Computed values

CuBe (No. 221), fully relaxed (112)[1̄1̄1] shear deformation by r²SCAN (remark: the structure may change to another form before the highest stress) -> strain energy (at 24.5% shear strain) 42.6 meV/atom, strain energy (at 26.2% shear strain) 46.8 meV/atom, strain energy (at 28% shear strain) 51.2 meV/atom, strain energy (at 28.6% shear strain) 52.8 meV/atom, strain energy (at 29.2% shear strain) 54.3 meV/atom, strain energy (at 30.3% shear strain) 57.4 meV/atom
Ru (P63/mmc), ordered alloy with Cd on 1 of 16 Ru sites, neutral Ru15Cd cell of symmetry P-6m2, in tension along [0001], other stresses relaxed by r²SCAN (remark: run without spin, though a magnetic state lies lower at the highest stress) -> strain energy (at 1% tensile strain) 1.9 meV/atom, strain energy (at 2.5% tensile strain) 12.0 meV/atom, strain energy (at 5% tensile strain) 45.1 meV/atom, strain energy (at 7.5% tensile strain) 94.1 meV/atom, strain energy (at 10% tensile strain) 151.5 meV/atom, strain energy (at 12.5% tensile strain) 211.6 meV/atom